First-principles data

PET-MAD-S 1.6+D3(BJ) (machine-learned potential) run on trigonal MgCd2STe2 in P3m1, no. 156, (11-20)-oriented surface, 8.8 Å thick layer finished: surface energy per unit area = 0.40 J m-2
HISS run on trigonal Ru3CuAl2 in P-3m1, no. 164, (11-20)-oriented surface, 6.3 Å thick layer (remark: doubtful: it includes the strain energy of another functional's geometry) finished: surface energy per unit area = 2.42 J m-2
HSE06 run on orthorhombic LaIrIn2 in Cmcm, no. 63, (001)-oriented surface, 4.1 Å thick layer (remark: doubtful: it includes the strain energy of another functional's geometry) finished: surface energy per unit area = 1.22 J m-2
optB88-vdW run on tetragonal SrRhGa in P4/nmm, no. 129, (100)-oriented surface, 8.7 Å thick layer (remark: doubtful: it includes the strain energy of another functional's geometry) finished: surface energy per unit area = 1.06 J m-2
PBEsol run on rock salt indium monoselenide, (001)-oriented surface, 8.7 Å thick layer finished: surface energy per unit area = 0.28 J m-2
r2SCAN+D4 run on tetragonal NaBeP in P4/nmm, no. 129, (101)-oriented surface, 13.0 Å thick layer (remark: doubtful: it includes the strain energy of another functional's geometry) finished: surface energy per unit area = 0.91 J m-2
HSE06 run on VMo2 in P21/m, (001) surface, 14.9 Å film (remark: doubtful: it includes the strain energy of another functional's geometry) finished: surface energy per unit area = 3.09 J m-2
r2SCAN run on rhombohedral Al2AsSb in R-3m, no. 166, (010)-oriented surface, 5.7 Å thick layer finished: surface energy per unit area = 0.82 J m-2
HSE06 run on tetragonal CaGa3Al in I4mm, no. 107, (100)-oriented surface, 10.8 Å thick layer (remark: doubtful: it includes the strain energy of another functional's geometry) finished: surface energy per unit area = 0.71 J m-2
r2SCAN+SOC run on hexagonal Hf5MoN6 in P-62m, no. 189, (10-10)-oriented surface, 13.8 Å thick layer (remark: doubtful: it includes the strain energy of another functional's geometry) finished: surface energy per unit area = 2.65 J m-2
MEAM (force field) run on VPd in Pnma, (100) surface, 9.2 Å film finished: surface energy per unit area = 2.22 J m-2
PET-OMat-S (machine-learned potential) run on Pt3Cu7 in C2/m, (010) surface, 3.7 Å film finished: surface energy per unit area = 1.70 J m-2
PBEsol run on tetragonal Y2Ag2Sn in P4/mbm, no. 127, (100)-oriented surface, 3.8 Å thick layer finished: surface energy per unit area = 1.14 J m-2
r2SCAN run on tetragonal magnesium indium selenide in I-42m, no. 121, (101)-oriented surface, 20.7 Å thick layer finished: surface energy per unit area = 0.49 J m-2
PET-MAD-S 1.6 (machine-learned potential) run on cubic CaYAuSn in F-43m, no. 216, (110)-oriented surface, 12.9 Å thick layer finished: surface energy per unit area = 0.82 J m-2
optPBE-vdW run on cubic Cs2TaI6 in Fm-3m, no. 225, (111)-oriented surface, 6.6 Å thick layer (remark: doubtful: it includes the strain energy of another functional's geometry) finished: surface energy per unit area = 0.16 J m-2
MACE-MPA-0 (machine-learned potential) run on inverse Heusler Mn2FeGa in F-43m, no. 216, (110)-oriented surface, 6.0 Å thick layer finished: surface energy per unit area = 1.89 J m-2
PBEsol run on orthorhombic Tl2PdClBr3 in Amm2, no. 38, (010)-oriented surface, 15.2 Å thick layer finished: surface energy per unit area = 0.17 J m-2
r2SCAN run on tetragonal Sc5SnBi4 in I4/m, no. 87, (110)-oriented surface, 6.6 Å thick layer finished: surface energy per unit area = 0.82 J m-2
r2SCAN run on monoclinic V9W in P2_1/m, no. 11, (010)-oriented surface, 4.2 Å thick layer finished: surface energy per unit area = 2.78 J m-2
r2SCAN+SOC run on tetragonal ScPtAg in P4/nmm, no. 129, (100)-oriented surface, 8.7 Å thick layer (remark: doubtful: it includes the strain energy of another functional's geometry) finished: surface energy per unit area = 1.60 J m-2
PBEsol run on Mn2Ga2Si in P-3m1, (0001) surface, 14.9 Å film finished: surface energy per unit area = 1.78 J m-2
LDA run on rhombohedral Li2BaMg2Si2 in R-3m, no. 166, (10-10)-oriented surface, 6.5 Å thick layer (remark: doubtful: it includes the strain energy of another functional's geometry) finished: surface energy per unit area = 1.05 J m-2
PBEsol run on rhombohedral Ru2Co3Ni2 in R3m, no. 160, (11-20)-oriented surface, 6.4 Å thick layer finished: surface energy per unit area = 2.77 J m-2
PBEsol run on Ti2Pt3Zn2 in R-3m, (0001) surface, 13.2 Å film finished: surface energy per unit area = 0.99 J m-2
HSE06 run on Ta12Cr in R-3m, (10-11) surface, 13.8 Å film (remark: doubtful: it includes the strain energy of another functional's geometry) finished: surface energy per unit area = 2.63 J m-2
optB88-vdW run on tetragonal Ba9Ga4 in I4/m, no. 87, (001)-oriented surface, 8.4 Å thick layer (remark: doubtful: it includes the strain energy of another functional's geometry) finished: surface energy per unit area = 0.46 J m-2
HSE06 run on HgSnS in P3m1, (11-20) surface, 7.9 Å film (remark: doubtful: it includes the strain energy of another functional's geometry) finished: surface energy per unit area = 0.03 J m-2
r2SCAN run on hexagonal La2AuZnSi2 in P-6m2, no. 187, (11-20)-oriented surface, 10.6 Å thick layer finished: surface energy per unit area = 1.28 J m-2
HSE06 run on tetragonal CaNi4Sn6 in I-42m, no. 121, (001)-oriented surface, 9.4 Å thick layer (remark: doubtful: it includes the strain energy of another functional's geometry) finished: surface energy per unit area = 0.59 J m-2
HISS run on monoclinic AuAg6Zn2 in C2/m, no. 12, (110)-oriented surface, 11.4 Å thick layer (remark: doubtful: it includes the strain energy of another functional's geometry) finished: surface energy per unit area = 0.99 J m-2
HISS run on tetragonal NiCu4 in I4/mmm, no. 139, (101)-oriented surface, 9.9 Å thick layer (remark: doubtful: it includes the strain energy of another functional's geometry) finished: surface energy per unit area = 1.74 J m-2